Formula	Symmetry	Case	Theory	E$_{strained}$ − E$_{unstrained}$ [meV per atom]	Average in-plane normal stress (+ tensile, − compressive) [GPa]
tetragonal Mg$_{3}$ZnO$_{4}$	P4/nmm	-2.25% biaxial strain in the (001) plane	rigid-ion Morse (force field)	10.89	-8.735